We ran r2SCAN on platinum incorporated on the silicon sublattice (Pt_Si) in β-Si3N4 (total magnetization (μB): 0 for q = -2, 1 for q = -3) (remark: the spin is unsure; one vibration describes it poorly; such barriers missed their lab check, and real ones can be far lower) and found that its classical capture barrier from the configuration-coordinate curves (electron capture at charge -2) is 0.43 eV, its Marcus capture barrier (electron capture at charge -2) is 0.15 eV and its Marcus capture barrier (hole capture at charge -3) is 0.74 eV.

We ran HSE06 on substitutional potassium on the zinc site in ZnO (zinc oxide) (spin state with total moment 1 μB for defect charge 0 and 0 μB for defect charge -1) (remark: such barriers missed their lab check, and real ones can be far lower) and found that its classical capture barrier from the configuration-coordinate curves (electron capture at charge 0) is 0.34 eV.

When a substitutional iron atom (Fe_C) in cubic diamond (C) (total magnetization (μB): 1 for q = +1, 0 for q = 0) is calculated with r2SCAN (remark: one charge would lose its carrier to a band; such barriers missed their lab check, and real ones can be far lower), the classical capture barrier from the configuration-coordinate curves (hole capture at charge 0) is 0.05 eV and the Marcus capture barrier (hole capture at charge 0) is 0.05 eV.

When the hydrogen-lithium pair (H_i–Li_Ga) in wurtzite GaN [P6_3mc] (total magnetization (μB): 1 for q = 0, 0 for q = -1) is calculated with HISS (remark: from an extrapolated curve; such barriers missed their lab check, and real ones can be far lower), the classical capture barrier from the configuration-coordinate curves (hole capture at charge -1) is 0.02 eV.